First-principles data

Compound & Symmetry & Case & Method & Remark & Result \\
\hline
Ti₂Mo₂S₇Te & P3m1, no. 156 & Bi_{Ti} (3-fold site), sublattice concentration 1/8 & DFT (r2SCAN) & - & electronic density of states near the Fermi level (within about 0.4 eV) 0.305 states/eV per atom; degree of spin polarisation around E_F 7.21 %; largest atomic spin magnetic moment 0.302 μ_B \\
MgAg₂Zn₆ & C2/m, no. 12 & - & DFT (r2SCAN) & - & electronic density of states near the Fermi level (within about 0.4 eV) 0.250 states/eV per atom \\
HgAuCu₄Sb₂S₈ & Amm2, no. 38 & - & DFT (LDA) & - & electronic density of states near the Fermi level (within about 0.4 eV) 0.344 states/eV per atom \\
TiPd14Sn & P4/mmm & neutral Ti-on-Pd antisite (site 3 of 5), 32-atom cell & rev-vdW-DF2 & - & electronic density of states near the Fermi level (within about 0.4 eV) 0.888 states/eV per atom \\
Ba6IrPtAu2 & R3 & - & vdW-DF & - & electronic density of states near the Fermi level (within about 0.4 eV) 0.621 states/eV per atom \\
CrRhNi₂ & F222, no. 22 & neutral v_{Ni} (site 1 of 2), cell size N_atoms = 32 & r²SCAN+rVV10 & doubtful & electronic density of states near the Fermi level (within about 0.4 eV) 1.102 states/eV per atom; degree of spin polarisation around E_F -0.91 %; total spin magnetic moment of the cell 0.713 μ_B; largest atomic spin magnetic moment 2.675 μ_B \\
LaAuAs & P6₃/mmc, no. 194 & Ag_{Au}, sublattice concentration 1/8 & r²SCAN+D3(BJ)+SOC & - & electronic density of states near the Fermi level (within about 0.4 eV) 0.612 states/eV per atom \\
Zr₄RhCu₃ & R-3m, no. 166 & Au_{Rh}, sublattice concentration 1/4 & r²SCAN+SOC & - & electronic density of states near the Fermi level (within about 0.4 eV) 0.883 states/eV per atom \\
Fe₅PtPdNi & Pmm2, no. 25 & neutral v_{Ni}, cell size N_atoms = 32 & DFT (PBEsol) & - & electronic density of states near the Fermi level (within about 0.4 eV) 1.012 states/eV per atom; degree of spin polarisation around E_F -42.99 %; total spin magnetic moment of the cell 59.08 μ_B; largest atomic spin magnetic moment 2.846 μ_B \\
Au₃Ag & Cmmm, no. 65 & Li_{Ag}, sublattice concentration 1/8 & hybrid DFT (HSE06) & - & electronic density of states near the Fermi level (within about 0.4 eV) 0.229 states/eV per atom \\
VW2GeSi5 & I4mm & Ta substituting for V, 1 in 4 & optB86b-vdW & - & electronic density of states near the Fermi level (within about 0.4 eV) 0.249 states/eV per atom \\
Ca2Au3Zn4Al & P-4m2 & - & optB88-vdW & - & electronic density of states near the Fermi level (within about 0.4 eV) 0.410 states/eV per atom \\
WNi₂ & P6/mmm, no. 191 & neutral Cᵢ, cell size N_atoms = 36 & r²SCAN+rVV10 & doubtful & electronic density of states near the Fermi level (within about 0.4 eV) 0.647 states/eV per atom \\
LaRhSn & P31m, no. 157 & Ga_{Sn}, sublattice concentration 1/9 & hybrid DFT (HSE06) & - & electronic density of states near the Fermi level (within about 0.4 eV) 0.494 states/eV per atom \\
MAX-phase Ti₂GaN & - & Ta_{Ti}, sublattice concentration 1/16 & DFT (PBEsol) & - & electronic density of states near the Fermi level (within about 0.4 eV) 0.425 states/eV per atom \\
V2MoB6 & P6/mmm & W substituting for V, 1 in 6 & HSEsol & - & electronic density of states near the Fermi level (within about 0.4 eV) 0.312 states/eV per atom \\
Ti5Si3 & P63/mcm & Y substituting for Ti (8-fold site), 1 in 20 & DFT (PBEsol) & - & electronic density of states near the Fermi level (within about 0.4 eV) 0.735 states/eV per atom \\
CaIr₂Zn₄ & I4/mmm, no. 139 & - & optPBE-vdW & - & electronic density of states near the Fermi level (within about 0.4 eV) 0.547 states/eV per atom \\
Sc₅Te₄ & I4/m, no. 87 & neutral Heᵢ, cell size N_atoms = 27 & mBEEF & - & electronic density of states near the Fermi level (within about 0.4 eV) 0.983 states/eV per atom \\
WPt₆In & P4/mmm, no. 123 & Ga_{In}, sublattice concentration 1/4 & DFT (r2SCAN) & - & electronic density of states near the Fermi level (within about 0.4 eV) 0.613 states/eV per atom \\
MgSc₁₄Hf & P4/mmm, no. 123 & - & BEEF-vdW & - & electronic density of states near the Fermi level (within about 0.4 eV) 1.762 states/eV per atom \\
ordered Hf₁.₅Zr₀.₅N & C2/m, no. 12 & neutral v_{Zr}, cell size N_atoms = 36 & DFT (r2SCAN) & - & electronic density of states near the Fermi level (within about 0.4 eV) 0.599 states/eV per atom \\
Al₄NP₂Sb & Pmm2, no. 25 & - & DFT (r2SCAN) & - & electronic density of states near the Fermi level (within about 0.4 eV) 0.082 states/eV per atom \\
NbW₃CoNi₃Ge₄ & Pm, no. 6 & - & DFT (PBEsol) & - & electronic density of states near the Fermi level (within about 0.4 eV) 0.567 states/eV per atom; mixing enthalpy with respect to Pm NbW₃Ni₄Ge₄ and Pm NbW₃Co₄Ge₄ 6.320 meV atom⁻¹ \\
TiTaWMo & F-43m, no. 216 & Mn_{Mo}, sublattice concentration 1/8 & hybrid DFT (HSE06) & - & electronic density of states near the Fermi level (within about 0.4 eV) 0.937 states/eV per atom \\
Nb₃TiC₂Ge₂ & P3m1, no. 156 & neutral Tiᵢ, cell size N_atoms = 32 & r²SCAN+SOC & - & electronic density of states near the Fermi level (within about 0.4 eV) 0.420 states/eV per atom \\
RhAg₇ & Fm-3m, no. 225 & - & TASK & - & electronic density of states near the Fermi level (within about 0.4 eV) 0.370 states/eV per atom \\
La₆SiP₂S₃ & C2/m, no. 12 & neutral Siᵢ, cell size N_atoms = 36 & DFT (LDA) & - & electronic density of states near the Fermi level (within about 0.4 eV) 0.351 states/eV per atom \\
NaCrF₆ & Fm-3m, no. 225 & Ca_{Na}, sublattice concentration 1/4 & DFT (r2SCAN) & doubtful: the run may have ended in a false, metastable or unconverged electronic or spin state & electronic density of states near the Fermi level (within about 0.4 eV) 0.392 states/eV per atom \\
Zn₂Al₃ & P-3m1, no. 164 & neutral Bᵢ, cell size N_atoms = 35 & r²SCAN+rVV10 & - & electronic density of states near the Fermi level (within about 0.4 eV) 0.304 states/eV per atom \\
C54 titanium disilicide & - & Ge_{Si}, sublattice concentration 1/24 & DFT (r2SCAN) & - & electronic density of states near the Fermi level (within about 0.4 eV) 0.348 states/eV per atom \\
Nb3Rh & P4/mmm & neutral Nb-on-Rh antisite, 32-atom cell & DFT (PBEsol) & - & electronic density of states near the Fermi level (within about 0.4 eV) 0.843 states/eV per atom \\